Simulation summary

We ran DFT (r2SCAN) on HfRuFe4 (F-43m) and found that its DOS within ~0.2 eV of EF is 0.506 states/eV per atom, its spin polarisation in the vicinity of the Fermi level is -31.38 % and its largest atomic spin magnetic moment is 2.744 μB. We ran r2SCAN+SOC on Au3Zn (I4/mmm) and found that its DOS within ~0.2 eV of EF is 0.300 states/eV per atom and its avg. Fermi velocity vF is 11.29 10⁵ m/s. When CuSiP2 (I-42d) (on the lattice of CuGeP2) is calculated with DFT-LDA, the DOS within ~0.2 eV of EF is 0.538 states/eV per atom. We ran r2SCAN+SOC on ScHf3O2S2 (P3m1) and found that its DOS within ~0.2 eV of EF is 0.559 states/eV per atom. When ScTiP (P4/nmm) is calculated with DFT (PBEsol), the DOS within ~0.2 eV of EF is 0.927 states/eV per atom, the G_Hill is 73.47 GPa, the Young's modulus (Voigt–Reuss–Hill average) is 185.5 GPa, the elastic stiffness coefficient c11 is 184.1 GPa, the elastic stiffness coefficient c12 is 111.4 GPa and the elastic stiffness coefficient c13 is 80.95 GPa. We ran hybrid DFT (HSE06) on Ta2Hf3VC3 (P3m1) and found that its DOS within ~0.2 eV of EF is 0.546 states/eV per atom. When CaPtSiGe2 (I4mm) (+1.2% biaxial strain in the (110) plane) is calculated with WC, the DOS within ~0.2 eV of EF is 0.327 states/eV per atom. When hexagonal NbB2 is calculated with DFT (r2SCAN), the DOS within ~0.2 eV of EF is 0.330 states/eV per atom and the avg. Fermi velocity vF is 8.556 10⁵ m/s. When V2Sn (I4/mmm) (at 6 GPa) is calculated with DFT (PBEsol), the DOS within ~0.2 eV of EF is 0.663 states/eV per atom and the avg. Fermi velocity vF is 3.307 10⁵ m/s. We ran hybrid DFT (HSE06) on V5W3 (Cmmm) and found that its DOS within ~0.2 eV of EF is 0.961 states/eV per atom. We ran r2SCAN-L on CdCoNiPb (F-43m) (on the lattice of CdRhNiPb) and found that its DOS within ~0.2 eV of EF is 0.416 states/eV per atom, its avg. Fermi velocity vF is 5.289 10⁵ m/s, its spin polarisation in the vicinity of the Fermi level is -17.98 % and its largest atomic spin magnetic moment is 1.464 μB. When Ca2Rh3Cd (R-3m) (on the lattice of Ca2Rh3Zn) is calculated with hybrid DFT (HSE06), the DOS within ~0.2 eV of EF is 0.335 states/eV per atom.